DFT results

decomposition of adsorbed CCHC to adsorbed CHC and adsorbed atomic carbon on the Rh(111) surface by harmonic transition-state theory on rev-vdW-DF2 (remark: this method missed its lab check on barriers) → log10 of the forward rate constant in s⁻¹ (200 °C) 2.1, log10 of the forward rate constant in s⁻¹ (300 °C) 4.2, log10 of the forward rate constant in s⁻¹ (400 °C) 5.6, log10 of the backward rate constant in s⁻¹ (300 °C, per site at unit coverages) 3.1
the reaction Ru(cyclo[CCHCHCHCH])(Cp)* → Ru(Cp)* + cyclo[CCHCHCHCH]* on Ru(0001) by harmonic transition-state theory on optB88-vdW//rev-vdW-DF2 (remark: the same calculation in rev-vdW-DF2 missed its lab check on barriers) → log10 of the forward rate constant in s⁻¹ (200 °C) 5.1, log10 of the forward rate constant in s⁻¹ (300 °C) 6.5, log10 of the forward rate constant in s⁻¹ (400 °C) 7.5, log10 of the backward rate constant in s⁻¹ (300 °C, per site at unit coverages) 9.4